DFT results

Formula	Case	Functional	Remark	Result
vacant O site with 2 N occupying 2 adjacent O sites, near the amorphous Al2O3/amorphous SiO2 interface	1.2 Å into the a-Al2O3 from interface 1	HSE	one site in one model; one charge is only metastable; includes a wider rearrangement of the stack; an unsure charge correction; this method missed its lab check	transition level above valence band of amorphous Al2O3 (-2/-3) 7.21 eV
an In vacancy near the interface of Al2O3 on cation-terminated In0.5Ga0.5As(001)	6.4 Å into the In0.5Ga0.5As from interface 2, the lower cation-terminated (001) face of In0.5Ga0.5As against Al2O3, at a site bonded to 4 As	HSE	one site in one model; one charge is only metastable; the defect moves or rebonds away from this site; this method missed its lab check	transition level above valence band of amorphous Al2O3 (+2/+1) 1.61 eV; transition level below conduction band of amorphous Al2O3 (+2/+1) 3.83 eV; transition level above valence band of In0.5Ga0.5As (+1/0) 0.71 eV; transition level below conduction band of In0.5Ga0.5As (+1/0) -0.19 eV; transition level above valence band of amorphous Al2O3 (+1/0) 2.60 eV; transition level below conduction band of amorphous Al2O3 (+1/0) 2.84 eV